Simulation summary

Crystal  Space group  System  Theory  Remark  Work function [eV]
Ge$_2$LaNiRu  No. 119  (100) slab, 10.2 Å film  r2SCAN+rVV10  -  3.76
PtPdTe3Se  P3m1  sheet, 3 layers  HSE06+D3(BJ)  doubtful  5.40
AuCu$_5$Sn$_6$  No. 148  (11$\bar{2}$0) slab, 3.6 Å film  r2SCAN  -  4.43
SeTe$_3$Zr$_2$  No. 164  two-dimensional structure, 2 layers  MS-B86bl  -  4.89
BaLa4  I4/mmm  (101) surface, 11.0 Å film  PBEsol  -  2.81
RhPt2Zn  -  (100) film, about 8 Å thick ({110} on the underlying tetragonal axes)  r2SCAN  doubtful  5.11
AlAu  No. 129  (001) slab, 10.5 Å film  r2SCAN  -  4.17
Cr$_4$S$_8$Sn  No. 216  (110) slab, 10.6 Å film  r2SCAN  -  5.11